DFT results

the gas-phase reaction Te(NEtMe)2 → TeH(NEtMe) + MeN=CHMe | CCSD(T)//PBE0-D3(BJ) (remark: not checked against measurements) | H_TS − H_reactants at 298 K, single step: 184.1 kJ/mol
the gas-phase reaction Ti(NMe2)4 → TiH(NMe2)3 + MeN=CH2 | ωB97M(2)//PBE0-D3(BJ) (remark: not checked against measurements) | H_TS − H_reactants at 298 K, single step: 197.1 kJ/mol
gas-phase reaction AlH2(dmap) → AlH(CH3N(CH3)CH2CH(CH2)O) + H2, dmap: 1-dimethylamino-2-propoxide | r2SCAN+rVV10//PBE0-D3(BJ) (remark: the same calculation in ωB97M-V missed its lab check on main-group barriers) | transition-state enthalpy relative to reactants at 298 K, one step: 234.4 kJ/mol
gas-phase reaction Hf(MeCp)(OiPr)3 → Hf(MeCp)H(OiPr)2 + Me2CO | r2SCAN-D4//PBE0-D3(BJ) (remark: not checked against measurements; the saddle lies below the separated products) | H_TS − H_reactants at 298 K, single step: 189.3 kJ/mol
gas-phase reaction Si(iPr)4 → SiH(iPr)3 + propene | CCSD(T)//PBE0-D3(BJ) (remark: not checked against measurements) | H_TS − H_reactants at 298 K, single step: 365.5 kJ/mol
gas-phase reaction GaMe2(OiPr) → GaMe2(OH) + propene | PBE0-D3(BJ) (remark: not checked against measurements) | H_TS − H_reactants at 298 K, single step: 252.6 kJ/mol | entropy of activation at 298 K and 1 bar (one step): 6 J/(mol K)
addition reaction MoOCl3 + SiH4 → MoH(SiH3O)Cl3 in the gas phase | CCSD(T)//ωB97X-D3(BJ) (remark: not checked against measurements; its basis overbinds saddles with such heavy atoms, so the barrier is probably too low) | doublet TS enthalpy relative to isolated reactants (T = 298 K): 74.6 kJ/mol
gas-phase reaction Mg(NMe2)2 + NH3 → Mg(NH2)(NMe2) + HNMe2 | CCSD(T)//PBE0-D3(BJ) (remark: not checked against measurements; the saddle lies below the separated products; the reactants first form a complex; the barrier from the reactants' complex may be much higher) | H_TS − ΣH(separated reactants) at 298 K, one step: -58.9 kJ/mol
gas-phase reaction H2O + SiF(OSiH3)3 → HF + Si(OH)(OSiH3)3, second reactant: a molecular model of a fluoride; surface modeled: silica | ωB97M-V//ωB97X-D3(BJ) (remark: not checked against measurements) | activation enthalpy at 298 K relative to the separated reactants on the singlet surface: 97.8 kJ/mol
the gas-phase reaction Hf(CH3O)(MeCp)2(CH3) + Si(NH2)4 → Hf(NHSi(NH2)3)(MeCp)2(CH3) + CH3OH, second reactant: a molecular model of an amino group; surface modeled: silicon nitride | ωB97M-V//ωB97X-D3(BJ) (remark: not checked against measurements) | activation enthalpy at 298 K relative to the separated reactants on the singlet surface: 56.7 kJ/mol
gas-phase reaction cyclo[CH2CH2CH2CH2CH2CH2CHCH] → cyclo[CH2CH2CH2CH2CHCHCHCH] + H2 | ωB97M(2)//PBE0-D3(BJ) (remark: the same calculation in ωB97M-V missed its lab check on main-group barriers) | transition-state enthalpy relative to reactants at 298 K, one step: 278.2 kJ/mol
gas-phase reaction Rh(EtCp)(chd) → Rh(cyclo[CH2CHCHCHCHCH]) + EtCpH, EtCpH: 1-ethylcyclopentadiene, chd: 1,3-cyclohexadiene | RPBE//PBE0-D3(BJ) (remark: the same calculation in ωB97M-V missed its lab check on main-group barriers; the saddle lies below the separated products) | transition-state enthalpy relative to reactants at 298 K, one step: 248.1 kJ/mol
gas-phase reaction MoCp2H2 + NH3 → MoCp2H(NH2) + H2 | PBE0-D3(BJ) (remark: not checked against measurements; the barrier from the reactants' complex may be much higher) | H_TS − ΣH(separated reactants) at 298 K, one step: 257.6 kJ/mol | S(TS) − ΣS(separated reactants) at 298 K and 1 bar, one step: -132 J/(mol K)
gas-phase reaction Al(CH3CH(CH2)CH3)2I → Al(CH3CH(CH2)CH3)(CH3)I + CH3CHCH2 | r2SCAN-D4//PBE0-D3(BJ) (remark: the same calculation in ωB97M-V missed its lab check on main-group barriers) | transition-state enthalpy relative to reactants at 298 K, one step: 126.6 kJ/mol
gas-phase reaction AlH(CH3)Cl → Al(CH3) + HCl | RPBE//PBE0-D3(BJ) (remark: the same calculation in ωB97M-V missed its lab check on main-group barriers) | transition-state enthalpy relative to reactants at 298 K, one step: 251.2 kJ/mol
gas-phase reaction SeEt2 + HF → SeEtF + C2H6 | ωB97M(2)//PBE0-D3(BJ) (remark: not checked against measurements; the barrier from the reactants' complex may be much higher) | H_TS − ΣH(separated reactants) at 298 K, one step: 303.8 kJ/mol
the gas-phase silylation MoCl5 + SiHCl3 → Mo(SiCl3)Cl4 + HCl | PBE0-D3(BJ)//ωB97X-D3(BJ) (remark: not checked against measurements) | doublet TS enthalpy relative to isolated reactants (T = 298 K): 91.0 kJ/mol
the gas-phase reaction WO(OtBu)4 → WO(OH)(OtBu)3 + Me2C=CH2 | PBE0-D3(BJ)//ωB97M-V (remark: not checked against measurements) | H_TS − H_reactants at 298 K, single step: 185.2 kJ/mol
the gas-phase reaction BiH2(OMe) → BiH3 + HCHO | PBE0-D3(BJ) (remark: not checked against measurements) | H_TS − H_reactants at 298 K, single step: 204.1 kJ/mol | entropy of activation at 298 K and 1 bar (one step): -1 J/(mol K)
gas-phase reaction SiCl3OCH(CH3)2 → CH3CHCH2 + SiCl3OH | r2SCAN-D4//PBE0-D3(BJ) (remark: the same calculation in ωB97M-V missed its lab check on main-group barriers) | transition-state enthalpy relative to reactants at 298 K, one step: 201.1 kJ/mol
the gas-phase reaction V(NtBu)(NMe2)3 → V(NtBu)H(NMe2)2 + MeN=CH2 | ωB97M(2)//PBE0-D3(BJ) (remark: not checked against measurements) | H_TS − H_reactants at 298 K, single step: 180.0 kJ/mol
the gas-phase reaction SbH2(iBu) → SbH3 + Me2C=CH2 | r2SCAN-D4//PBE0-D3(BJ) (remark: not checked against measurements) | H_TS − H_reactants at 298 K, single step: 212.2 kJ/mol
gas-phase reaction cyclo[C(CH3)CH2CH2CH2CH] → cyclo[C(CH3)CHCH2CHCH] + H2 | RPBE//PBE0-D3(BJ) (remark: the same calculation in ωB97M-V missed its lab check on main-group barriers) | transition-state enthalpy relative to reactants at 298 K, one step: 218.2 kJ/mol
oxidative addition reaction CuCl + CH3OH → CuH(CH3O)Cl in the gas phase | PW6B95-D3(BJ)//ωB97X-D3(BJ) (remark: the same calculation in ωB97M-V missed its lab check on activation energies) | H(TS) − H(separated reactants) at 298 K on the triplet (S = 1) surface: 261.5 kJ/mol